First-principles data

GaCr3VTe8 (R3m), at 600 K | r²SCAN+rVV10 (remark: metallic, and in good metals electrons carry most of the heat; the lattice part leaves out scattering by electrons, so may be too high) | κph: 0.69 W/m-K | isotopically pure lattice thermal conductivity: 0.69 W/m-K | polycrystalline lattice thermal conductivity (100 nm grain size): 0.58 W/m-K | lattice thermal diffusivity αL: 0.45 mm²/s | volumetric heat capacity at constant volume: 1.53 MJ/(m³ K) | heat-capacity-weighted anharmonic linewidth-to-frequency ratio in percent: 4.5
Zn3MnSe4 (P-43m), at 600 K | r²SCAN | κph: 5.5 W/m-K | isotopically pure lattice thermal conductivity: 5.5 W/m-K | polycrystalline lattice thermal conductivity (100 nm grain size): 3.3 W/m-K | lattice thermal diffusivity αL: 3.1 mm²/s | volumetric heat capacity at constant volume: 1.75 MJ/(m³ K) | heat-capacity-weighted anharmonic linewidth-to-frequency ratio in percent: 2.9
Ba2MgSb2 (Ibam), at 600 K | r²SCAN+rVV10 | lattice thermal conductivity along the a axis: 0.64 W/m-K | b-axis lattice thermal conductivity: 0.62 W/m-K | c-axis phonon thermal conductivity kph: 1.0 W/m-K
ordered Ga0.5Al1.5O3 (R-3), at 300 K | r²SCAN | κph: 18 W/m-K | isotopically pure lattice thermal conductivity: 18 W/m-K | polycrystalline lattice thermal conductivity (100 nm grain size): 9.7 W/m-K | lattice thermal diffusivity αL: 5.7 mm²/s | volumetric heat capacity at constant volume: 3.12 MJ/(m³ K) | heat-capacity-weighted anharmonic linewidth-to-frequency ratio in percent: 1.0
SrHgO2 (R-3m), at 300 K | r²SCAN | κph: 12 W/m-K | isotopically pure lattice thermal conductivity: 12 W/m-K | polycrystalline lattice thermal conductivity (100 nm grain size): 6.4 W/m-K | lattice thermal diffusivity αL: 6.7 mm²/s | volumetric heat capacity at constant volume: 1.76 MJ/(m³ K) | heat-capacity-weighted anharmonic linewidth-to-frequency ratio in percent: 2.3
ureyite (NaCrSi2O6), at 300 K | r²SCAN+U | lattice thermal conductivity along the a axis: 7.8 W/m-K | b-axis lattice thermal conductivity: 8.5 W/m-K | c-axis phonon thermal conductivity kph: 12 W/m-K
Dy3CuSnSe7 (P63), at 300 K | r²SCAN | lattice thermal conductivity along the a axis: 0.58 W/m-K | b-axis lattice thermal conductivity: 0.58 W/m-K | c-axis phonon thermal conductivity kph: 0.72 W/m-K
tolbachite (copper(II) chloride), at 300 K | r²SCAN+rVV10 | lattice thermal conductivity along the a axis: 1.7 W/m-K | b-axis lattice thermal conductivity: 13 W/m-K | c-axis phonon thermal conductivity kph: 0.83 W/m-K; vs experimental value: thermal conductivity 5.4 W/(m K) (monoclinic, polycrystal, 298 K)
V5S6 (P-31c), at 600 K | r²SCAN | κph: 4.8 W/m-K | isotopically pure lattice thermal conductivity: 4.8 W/m-K | polycrystalline lattice thermal conductivity (100 nm grain size): 3.5 W/m-K | lattice thermal diffusivity αL: 1.9 mm²/s | volumetric heat capacity at constant volume: 2.45 MJ/(m³ K) | heat-capacity-weighted anharmonic linewidth-to-frequency ratio in percent: 1.9
LiGa(SeO3)2 (I-42d), at 600 K | r²SCAN | κph: 1.7 W/m-K | isotopically pure lattice thermal conductivity: 1.8 W/m-K | polycrystalline lattice thermal conductivity (100 nm grain size): 1.6 W/m-K | lattice thermal diffusivity αL: 0.64 mm²/s | volumetric heat capacity at constant volume: 2.74 MJ/(m³ K) | heat-capacity-weighted anharmonic linewidth-to-frequency ratio in percent: 5.3
La2CoHfO6 (P2_1/c), at 300 K | r²SCAN+U | κph: 3.8 W/m-K | isotopically pure lattice thermal conductivity: 3.8 W/m-K | polycrystalline lattice thermal conductivity (100 nm grain size): 2.6 W/m-K | lattice thermal diffusivity αL: 1.5 mm²/s | volumetric heat capacity at constant volume: 2.59 MJ/(m³ K) | heat-capacity-weighted anharmonic linewidth-to-frequency ratio in percent: 2.9
CrGeWO6 (P4_2nm), at 600 K | r²SCAN+U | κph: 11 W/m-K | isotopically pure lattice thermal conductivity: 11 W/m-K | polycrystalline lattice thermal conductivity (100 nm grain size): 6.7 W/m-K | lattice thermal diffusivity αL: 3.0 mm²/s | volumetric heat capacity at constant volume: 3.68 MJ/(m³ K) | heat-capacity-weighted anharmonic linewidth-to-frequency ratio in percent: 2.0
TiMnCoSi (F-43m), at 600 K | r²SCAN | κph: 26 W/m-K | isotopically pure lattice thermal conductivity: 27 W/m-K | polycrystalline lattice thermal conductivity (100 nm grain size): 20 W/m-K | lattice thermal diffusivity αL: 7.5 mm²/s | volumetric heat capacity at constant volume: 3.48 MJ/(m³ K) | heat-capacity-weighted anharmonic linewidth-to-frequency ratio in percent: 0.44
ThB4O8 (C2/c), at 300 K | r²SCAN | lattice thermal conductivity along the a axis: 9.9 W/m-K | b-axis lattice thermal conductivity: 11 W/m-K | c-axis phonon thermal conductivity kph: 12 W/m-K
Ac2(CN2)S2 (C2/m), at 600 K | r²SCAN | κph: 3.2 W/m-K | isotopically pure lattice thermal conductivity: 3.2 W/m-K | polycrystalline lattice thermal conductivity (100 nm grain size): 2.3 W/m-K | lattice thermal diffusivity αL: 1.9 mm²/s | volumetric heat capacity at constant volume: 1.68 MJ/(m³ K) | heat-capacity-weighted anharmonic linewidth-to-frequency ratio in percent: 4.5
MgCdSn2As4 (I-4), at 300 K | r²SCAN+rVV10 | lattice thermal conductivity along the a axis: 7.6 W/m-K | b-axis lattice thermal conductivity: 7.6 W/m-K | c-axis phonon thermal conductivity kph: 7.3 W/m-K
YVS3 (Pnma), at 300 K | r²SCAN | κph: 2.9 W/m-K | isotopically pure lattice thermal conductivity: 2.9 W/m-K | polycrystalline lattice thermal conductivity (100 nm grain size): 2.1 W/m-K | lattice thermal diffusivity αL: 1.5 mm²/s | volumetric heat capacity at constant volume: 1.95 MJ/(m³ K) | heat-capacity-weighted anharmonic linewidth-to-frequency ratio in percent: 1.8
W2Te3Se (Pm), at 600 K | r²SCAN+rVV10 (remark: metallic, and in good metals electrons carry most of the heat; the lattice part leaves out scattering by electrons, so may be too high) | lattice thermal conductivity along the a axis: 6.8 W/m-K | b-axis lattice thermal conductivity: 4.6 W/m-K | c-axis phonon thermal conductivity kph: 0.44 W/m-K
Cu2AlCrO4 (P-3m1), at 600 K | r²SCAN+U | lattice thermal conductivity along the a axis: 20 W/m-K | b-axis lattice thermal conductivity: 20 W/m-K | c-axis phonon thermal conductivity kph: 26 W/m-K
CsCl-type cesium iodide (Pm-3m), at 300 K | r²SCAN+rVV10 | κph: 1.1 W/m-K | isotopically pure lattice thermal conductivity: 1.1 W/m-K | polycrystalline lattice thermal conductivity (100 nm grain size): 0.88 W/m-K | lattice thermal diffusivity αL: 1.3 mm²/s | volumetric heat capacity at constant volume: 0.88 MJ/(m³ K) | heat-capacity-weighted anharmonic linewidth-to-frequency ratio in percent: 3.8; vs experimental value: thermal conductivity 1 W/(m K)
MgFe3Cr8O16 (P-4m2), at 300 K | r²SCAN+U | κph: 19 W/m-K | isotopically pure lattice thermal conductivity: 19 W/m-K | polycrystalline lattice thermal conductivity (100 nm grain size): 7.8 W/m-K | lattice thermal diffusivity αL: 6.5 mm²/s | volumetric heat capacity at constant volume: 2.87 MJ/(m³ K) | heat-capacity-weighted anharmonic linewidth-to-frequency ratio in percent: 0.76
YCu2O4 (C2/c), at 600 K | r²SCAN | lattice thermal conductivity along the a axis: 8.5 W/m-K | b-axis lattice thermal conductivity: 8.9 W/m-K | c-axis phonon thermal conductivity kph: 8.6 W/m-K
BiScO4 (Cmmm), at 600 K | r²SCAN | lattice thermal conductivity along the a axis: 9.3 W/m-K | b-axis lattice thermal conductivity: 7.0 W/m-K | c-axis phonon thermal conductivity kph: 14 W/m-K
Mg2Sc3CrS8 (R-3m), at 600 K | r²SCAN | lattice thermal conductivity along the a axis: 5.4 W/m-K | b-axis lattice thermal conductivity: 5.4 W/m-K | c-axis phonon thermal conductivity kph: 5.4 W/m-K